1. TlZnAs3O6 (space group R3, no. 146): r²SCAN minimum optical phonon frequency ω_min at the Γ point (imaginary modes negative) 37.09 cm^-1
2. Nb2TeSe3 (space group P3m1): vdW-DF-C09 (remark: doubtful: it includes the strain energy of another functional's geometry) heat of formation -0.8 eV per atom
3. KBa2BiO5 (space group Immm), -3% biaxial strain in the (010) plane: r²SCAN (remark: without LO-TO splitting) top zone-centre optical mode 656 cm^-1
4. NiRuV (space group P-6m2, no. 187): r²SCAN+rVV10 volume per atom 12 Å^3/atom
5. Ge2STe (space group Cm), +1% biaxial strain in the (001) plane: PBEsol (remark: doubtful) longest center-to-vertex distance in the Te coordination polyhedron 3.153 Å
6. TiHf2N2 (space group R-3m, no. 166): HSE06 (remark: without LO-TO splitting) top zone-centre optical mode 529 cm^-1
7. Ta2CaSr3O9 (space group P-3m1, no. 164): r²SCAN heat of formation -3.3 eV per atom
8. NiSc2As (space group Amm2, no. 38), biaxially strained by -1% in the (001) plane: HSE06 minimum optical phonon frequency ω_min at the Γ point (imaginary modes negative) 138.6 cm^-1
9. NiAs-type ScTe (space group P63/mmc), +3% uniaxial strain along [11-20]: LDA calculated Eg 0.0 eV
10. Ac2Cs2SeS3 (space group Pm, no. 6), +0.8% uniaxial strain parallel to [100]: r²SCAN volume per atom 36 Å^3/atom
11. PbCdS2 (space group P4/mmm, no. 123): optB88-vdW (remark: without LO-TO splitting) top zone-centre optical mode 169 cm^-1
12. Ba3ZrSn2O9 (space group P-3m1): r²SCAN crystal density 6.828 g/cc, avg. NN distance rNN 2.240 Å, cell parameter a 5.875 Å, lattice constant c 7.197 Å, average distance from the Zr site to its 6 nearest neighbors 2.093 Å